## FeGeOS (space group P212121)
DFT-PBEsol results
cell volume per atom: 14 Å^3/atom

## CaZn2P2 (space group P-3m1), (10-11) surface, 9.2 Å film
PET-OMAD-S (machine-learned potential) results
E_surf: 1.1 J/m^2

## orthorhombic InGaAsSb (space group Pmm2, no. 25), As_Ga (q = 0) (site 1 of 3), supercell of 24 atoms
DFT-r2SCAN results
average outward breathing displacement of the defect's nearest neighbours: 0.107 Å
maximum displacement of a host atom from its unrelaxed position: 0.145 Å

## Rb2YScS4, (11-20)-cut slab, thickness ~8 Å, K replacing the outermost Rb atoms
HSE12 results
theoretical band gap: 3.7 eV

## ordered WS1.5Te0.5, Nb_W (next to 5 S and 1 Te) in a sheet, 1/12 substitution
DFT-HSE06 results
remark: doubtful: it includes the strain energy of another functional's geometry
substitution energy: -0.8 eV

## hexagonal Mg2RhSi (space group P6_3/mmc, no. 194)
HSEsol results
remark: doubtful
mean density of states in a window of roughly ±0.4 eV centred on E_F: 0.169 states/eV per atom

## orthorhombic LaAuIn3 (space group Fmm2, no. 42)
DFT-r2SCAN results
mean density of states in a window of roughly ±0.4 eV centred on E_F: 0.300 states/eV per atom
G_Hill: 31.17 GPa
Hill Young's modulus E_H: 81.69 GPa
ν_VRH: 0.310
v_L (polycrystal): 3.574 km/s
transverse sound velocity v_t of the polycrystalline aggregate: 1.874 km/s

## Ba2ZrPdO6 (space group Fm-3m)
SCAN+rVV10 results
theoretical widest band gap in the vicinity of the Fermi level: 1.637 eV
theoretical energy of the lowest unoccupied state relative to the highest occupied state: 1.637 eV

## trigonal Hf15TiZn4Ge4C8 (space group P3m1, no. 156)
DFT-r2SCAN results
a-axis lattice constant: 6.535 Å
lattice parameter c: 13.76 Å

## trigonal LaH2I (space group P-3m1, no. 164), two-dimensional crystal, 1L nanosheet
HSE06+D3 results
IP: 6.5 eV

## tetragonal Li2AgAsS4 (space group I-42m, no. 121)
DFT-PBEsol results
a-axis lattice constant: 5.549 Å
volumetric mass density: 3.322 g/cm³
average nearest-neighbor distance ⟨d_NN⟩: 2.282 Å
avg. distance from S to its 4 NNs: 2.369 Å

## hexagonal IrZnIn2 (space group P6_3/mmc, no. 194), (11-20) surface, film thickness 11.1 Å
optB88-vdW results
mean density of states in a window of roughly ±0.2 eV centred on E_F: 0.405 states/eV per atom

## cubic tetracalcium trialuminate (Ca4Al6O13) (space group I-43m, no. 217)
DFT-r2SCAN results
theoretical widest band gap in the vicinity of the Fermi level: 4.513 eV
theoretical energy of the lowest unoccupied state relative to the highest occupied state: 4.513 eV

## rhombohedral CrNbCN (space group R3m, no. 160), Nb_Cr (q = 0), 28-atom simulation cell, with respect to the elemental phases
SevenNet-l3i5 (machine-learned potential) results
energy of formation: -1.4 eV

## Zr2Zn3 (space group P4/mbm), neutral Zr vacancy, 30-atom cell
DFT-PBEsol results
mean density of states in a window of roughly ±0.4 eV centred on E_F: 0.672 states/eV per atom

## La2Co3Ir (space group R-3m)
r²SCAN+rVV10 results
mean density of states in a window of roughly ±0.4 eV centred on E_F: 1.232 states/eV per atom

## cubic HfTaAl4 (space group F-43m, no. 216), Al_Hf (q = 0), 48-atom simulation cell, with respect to the elemental phases
PET-OMAD-S (machine-learned potential) results
energy of formation: 1.8 eV

## tetragonal cupric oxide (CuO) (space group P4_2/mmc, no. 131), Ge_O, 1/16 substitution
SevenNet-0 (machine-learned potential) results
substitution energy: 2.4 eV

## rhombohedral Hf2V3Pt (space group R-3m, no. 166), Zn_Pt, 1/4 substitution
TM results
mean density of states in a window of roughly ±0.4 eV centred on E_F: 0.941 states/eV per atom

## rhombohedral PrAlH6 (space group R-3m, no. 166), (11-20) surface, film thickness 12.6 Å
HSE03 results
remark: doubtful: it includes the strain energy of another functional's geometry
E_surf: 0.4 J/m^2

## Sc4As3S (space group Cmmm), neutral As interstitial, 32-atom cell
DFT-PBEsol results
mean density of states in a window of roughly ±0.4 eV centred on E_F: 0.248 states/eV per atom

## orthorhombic Ag2SnTe3 (space group Cmc2_1, no. 36), (100) surface, film thickness 6.7 Å
DFT-PBEsol results
E_vac − E_CBM: 4.5 eV

## rhombohedral Ti3TaC2N2 (space group R-3m, no. 166)
r²SCAN+SOC results
mean density of states in a window of roughly ±0.4 eV centred on E_F: 0.360 states/eV per atom

## monoclinic Y4N2S2Se (space group C2/m, no. 12), (010) surface, film thickness 5.7 Å
PET-MAD-S 1.6+D3(BJ) (machine-learned potential) results
E_surf: 1.5 J/m^2